Calculated properties

Formula & Space group & Case & Theory & Result & measured \\
\hline
ZnBe3Se3S & Pmn21 & - & r²SCAN+rVV10 & density 4.27 g/cm³; energy above competing phases 32 meV/atom; cohesive energy 4.02 eV/atom & - \\
orthorhombic CsNbO$_6$Te & Imma & - & r²SCAN & density 5.40 g/cm³; energy above competing phases -74 meV/atom; cohesive energy 5.02 eV/atom & - \\
orthorhombic PdS$_2$ & - & - & r²SCAN+rVV10 & density 4.95 g/cm³; energy above competing phases -30 meV/atom; cohesive energy 3.88 eV/atom & density 4.75 g/cm³ \\
cubic Ni$_2$SiV$_3$ & Fd$\bar{3}$m & - & GGA-PBEsol & density 6.82 g/cm³; energy above competing phases 108 meV/atom; states at Fermi level 1.29 per eV per atom & - \\
cubic Ga$_6$Na$_4$Pd$_7$ & Im$\bar{3}$m & - & r²SCAN & density 7.24 g/cm³; energy above competing phases 85 meV/atom; cohesive energy 3.38 eV/atom; states at Fermi level 0.29 per eV per atom & - \\
tetragonal CaCu$_{18}$Pt$_{10}$Zn$_3$ & P4/mmm & - & r²SCAN & density 12.97 g/cm³; energy above competing phases 102 meV/atom; cohesive energy 4.39 eV/atom; states at Fermi level 0.34 per eV per atom & - \\
orthorhombic Al$_2$Se$_4$Sn & Cccm & - & GGA-PBEsol & density 4.67 g/cm³; energy above competing phases 20 meV/atom & - \\
Sn5O6 & P21/c & - & r²SCAN & density 5.77 g/cm³; energy above competing phases 27 meV/atom; cohesive energy 4.53 eV/atom & - \\
orthorhombic AlO$_6$Ta$_2$ & Cmmm & - & r²SCAN & density 8.35 g/cm³; cohesive energy 7.13 eV/atom & - \\
triclinic O$_{13}$Ru$_3$Sr$_3$ & P$\bar{1}$ & - & r²SCAN & density 4.73 g/cm³; energy above competing phases 28 meV/atom; cohesive energy 4.91 eV/atom; states at Fermi level 0.28 per eV per atom & - \\
β-Ca$_3$N$_2$ & - & - & r²SCAN & density 2.72 g/cm³; cohesive energy 4.10 eV/atom & Ca3N2 (cubic, Ia-3): density 2.63 g/cm³ (X-ray) \\
monoclinic Ba$_7$CaCu$_4$Ir$_4$O$_{24}$ & P2 & - & r²SCAN+U & density 7.58 g/cm³; energy above competing phases 49 meV/atom & - \\
CaIr2Si2 & P4/nmm & - & r²SCAN & density 9.54 g/cm³; energy above competing phases 53 meV/atom; cohesive energy 6.10 eV/atom; states at Fermi level 0.41 per eV per atom & - \\
orthorhombic SV & Pnma & without spin polarization & r²SCAN & density 5.10 g/cm³; cohesive energy 4.85 eV/atom; states at Fermi level 0.897 per eV per atom & SV (phase not stated): density 4.89 g/cm³ (specific gravity) \\
orthorhombic GdHfKO$_4$ & Cmcm & - & r²SCAN & density 7.07 g/cm³; energy above competing phases -17 meV/atom; cohesive energy 6.58 eV/atom & - \\
BiGe7O15F & P1 & no spin & HSE & density 3.91 g/cm³ & - \\